{"formula": "amorphous InGaZnO₄ generated with a cooling rate of 3 K/ps", "case": "O atom (neighbours Ga at 1.88 Å (which has 3 O), Ga at 1.89 Å (4 O), In at 2.16 Å (5 O); 2.55 Å from the defect) at interstitial H (charge -1; as H on metal; nearest metals Ga at 1.6 Å, In at 2.1 Å, Zn at 2.6 Å, Zn at 3.2 Å and Zn at 3.3 Å)", "xc": "r2SCAN ΔSCF", "remark": "not checked against measurements; a learned potential made the glass; usually not the lowest form at this charge; includes a lasting rearrangement of the glass; without the cell's charged background, about 0.2 eV higher per unit of positive charge", "core-level O 1s binding-energy shift (relative to its element's mean in the defect-free film) [eV]": 0.00}
{"formula": "monoclinic HfO2(010) between TiN(001) electrodes", "case": "O atom (bonded to 1 Hf at 1.94 Å, 1 Ti at 2.00 Å and 1 Y at 2.10 Å; bonded to the added Y; 1.9 Å into the monoclinic HfO2(010) from the electrode's outer plane) at Y on Hf's site (2.8 Å into the monoclinic HfO2(010) from the electrode's outer plane) in a stack", "xc": "LAK ΔSCF on r2SCAN geometries", "remark": "atoms' shifts narrowly missed their lab check; one small model of the interface; the stack has a lower, rebuilt form", "core-level O 1s binding-energy shift (relative to the same atom without the defect) [eV]": -0.58}
{"formula": "amorphous Al₂O₃/amorphous InGaZnO₄ heterostructure", "case": "O atom (bonded to 1 Ga at 1.88 Å, 1 Zn at 1.91 Å, 1 Cu at 2.09 Å and 1 In at 2.27 Å; bonded to the added Cu; 3.4 Å into the amorphous InGaZnO4 from the interface) at Cu on Ga's site with added H (charge 0; spin moment 1 μB; 1.6 Å into the amorphous InGaZnO4 from the interface) in a stack", "xc": "HSE06 ΔSCF", "remark": "atoms' shifts narrowly missed their lab check; one small model of the interface; the mean of any spin-split line", "core-level O 1s binding-energy shift (relative to the same atom without the defect) [eV]": -0.56}
{"formula": "amorphous HfO2 on amorphous SiO2 (model 2)", "case": "mean line of the regular O atoms inside the amorphous SiO2 in a stack", "xc": "r2SCAN ΔSCF on HSE06 geometries", "remark": "one small model of the interface; includes this model's interface dipole", "core-level O 1s binding-energy shift (relative to the mean line inside the amorphous HfO2) [eV]": 1.92}